DFT results

DFT (r2SCAN) predicts that copper at a Σ13 (510)[001] symmetrical tilt grain boundary in body-centered cubic molybdenum (interstitial, 3.95 solute atoms per nm²) has a nearest-neighbor Cu-Mo distance (shortest) of 2.52 Å, a Q_Bader of solute Cu of -0.70 e and an increase in normal expansion over the pure, solute-free grain boundary of 0.33 Å.